Calculated properties

Pd3Ag (I4/mmm), (114) surface by r²SCAN (remark: on (114), with the saddle 0.77 eV below the gas) -> H₂S dissociation barrier starting from the gas-phase molecule at the r2SCAN level 0.00 eV
Pd8Ge (I4/mmm), (301) surface by r²SCAN (remark: on (301), with the saddle 0.71 eV below the gas) -> H₂S dissociation barrier starting from the gas-phase molecule at the r2SCAN level 0.00 eV
Gd₂Pt (001) (#62) by the study of a molecule's splitting in DFT (r2SCAN, on a path from the gas that only a learned potential relaxed) (remark: on (001)) -> H₂S dissociation barrier starting from the gas-phase molecule at the r2SCAN level 0.00 eV
AuBPd₄ (201̄) (#15) by r²SCAN (remark: on (20−1), with the saddle 0.48 eV below the gas) -> H₂S dissociation barrier starting from the gas-phase molecule at the r2SCAN level 0.00 eV
PtAg5 (P-62m), (0001) surface by r²SCAN (remark: on the PtAg2 side of (0001), with the saddle 0.32 eV below the gas) -> H₂S dissociation barrier starting from the gas-phase molecule at the r2SCAN level 0.00 eV
Pd3Pb (Pm-3m), (111) surface by r²SCAN (remark: on (111), with the saddle 0.42 eV below the gas) -> H₂S dissociation barrier starting from the gas-phase molecule at the r2SCAN level 0.00 eV
PPd₂Pt (011) (#62) by r²SCAN (remark: on (011), with the saddle 0.33 eV below the gas) -> H₂S dissociation barrier starting from the gas-phase molecule at the r2SCAN level 0.00 eV
Ba₃Pd₂Zn (101) (#62) by r²SCAN (remark: on (101), with the saddle 0.40 eV below the gas) -> H₂S dissociation barrier starting from the gas-phase molecule at the r2SCAN level 0.00 eV